subsurface H interstitial in Cu(110), 1.8 H atoms/nm², lowest-energy site 2.15–4.3 Å below the surface; RPBE on rescaled rev-vdW-DF2 geometries (remark: the same calculation in rev-vdW-DF2 missed its lab check on pure metals); incorporation energy of H with μ_H = ½ E(H2) (gas-phase molecule, negative if exothermic) 0.61 eV; energy relative to adsorbed H 0.56 eV